According to r²SCAN, Sr4RuO6 (R-3c) has an average on-site force constant of Sr of 130 N/m, an average on-site force constant of Ru of 475 N/m and an average on-site force constant of O of 138 N/m.

At the r²SCAN level, Y3GaO6 (Cmc21) shows an elastic stiffness C44 of 60.9 GPa, an elastic stiffness C55 of 54.0 GPa and an elastic stiffness C66 of 50.3 GPa.